Within LDA, C6H4BrNO in P21 (at 2 GPa) is found to have a theoretical smallest direct gap of 0.717 eV. Within PBEsol, tetragonal RuGe2 in P4/mmm (using the RuSi2 cell parameters) is found to have a K0 of 254 GPa. rhombohedral SnCdPb2Te4 in R3m was studied in PET-OMat-S (machine-learned potential), where its atomic volume equals 33.2 Å³/atom. Within r2SCAN, tetragonal CdBaO2 in P4/mmm is found to have a ρ of 6.701 g cm⁻³, an average distance from each atom to its closest neighbor of 2.572 Å, an a-axis lattice constant of 3.684 Å, a c of 5.144 Å and a ⟨d⟩ from the Cd site to its 6 NNs of 2.594 Å. Within r2SCAN+rVV10, monoclinic SnZr3Se2Te6 in P2/m is found to have a ΔEf of -0.93 eV per atom. hexagonal BiAgBa in P63/mmc (-3% (11-20) biaxial strain) was studied in PBEsol, where its ΔE vs. the undeformed cell equals 14.46 meV/atom and its half-trace of the in-plane stress tensor (compression negative) equals -2.498 GPa. tetragonal Co4TaGe6 in I-42m was studied in PET-OMat-S (machine-learned potential), where its K0 equals 141 GPa. Ga4SbAs3 in Cm (+3% uniaxial strain along [001], other dimensions held) was studied in MACE-MPA-0 (machine-learned potential), where its ΔE vs. the undeformed cell equals 6.563 meV/atom and its stress along the uniaxial loading direction (positive for tension) equals 2.705 GPa. tetragonal K4Cd4As2BiSb in I4mm was studied in PET-MAD-S 1.6 (machine-learned potential) (remark: without LO-TO splitting), where its ω_max(Γ) equals 159 cm-1. Within HSE12, Zr3AlO in Cmcm (+1% biaxial strain in the (001) plane) is found to have a theoretical E_gap of 0.00 eV. Within vdW-DF-cx, tetragonal BaSrSb in I4/mmm (using the SrCaSb cell parameters) is found to have an average DOS within approximately ±0.2 eV of the Fermi level of 0.422 states/eV per atom. tetragonal GeSnTe2 in P4/mmm was studied in r2SCAN, where its atomic volume equals 29.5 Å³/atom.